Computed values

We ran r²SCAN on monoclinic ordered TaAs0.75P0.25 in C2 and found that its a-axis lattice constant is 4.827 Å, its b-axis lattice constant is 11.63 Å and its unit-cell parameter c is 4.827 Å.